Simulation summary

Q: What does r2SCAN+rVV10 give for the reaction Si-CH3 + H2O → Si-OH + CH4 of one molecule with one Si-CH3 bond in porous organosilicate glass (SiCOH) with two methyl groups to three Si (modelled as Si27C18O45H54) (at one 1.84 Å bond picked as typical, with the attacked Si bonded to 3 O and 1 C, and the leaving C to 3 H and 1 Si at angles of 111°, 111° and 111° to the bond, in the product) (remark: the glass is a bond-switching model)?
A: The net Bader charge of the silicon atom under attack is 3.25 e and the Bader charge q of the O from the incoming molecule is -1.47 e.

Q: What does r2SCAN+rVV10 give for the reaction Si-CH3 + H2O → Si-OH + CH4 of one molecule with one Si-CH3 bond in hydrogenated amorphous SiC with 42 atomic percent hydrogen (simulated as Si$_{40}$C$_{44}$H$_{60}$) (at one 1.85 Å bond picked for a low transition state, with the attacked Si bonded to 4 C, and the leaving C to 3 H and 1 Si at angles of 105°, 111° and 116° to the bond, at the transition state) (remark: the glass is a bond-switching model)?
A: The net Bader charge of the silicon atom under attack is 2.79 e, the AIM charge on the departing carbon atom is -0.58 e, the Bader charge q of the O from the incoming molecule is -1.32 e and the Bader effective charge of the H atom that undergoes transfer is 0.43 e.

Task: estimate the r2SCAN+rVV10 result for the reaction Si-C + HF → Si-F + H-C of one molecule with one Si-C bond in Si$_{36}$N$_{22}$C$_{28}$H$_{54}$ model of a-SiCN:H at 39 at% H (at one 1.89 Å bond picked for a low product, with the attacked Si bonded to 1 H, 1 N and 2 C, and the leaving C to 1 H and 3 Si at angles of 90°, 110° and 146° to the bond, at the transition state) (remark: the glass is a bond-switching model).
Answer: net Bader charge of the silicon atom under attack 2.82 e, AIM charge on the departing carbon atom -1.90 e, Bader charge q of the F from the incoming molecule -0.81 e and Bader effective charge of the H atom that undergoes transfer 0.40 e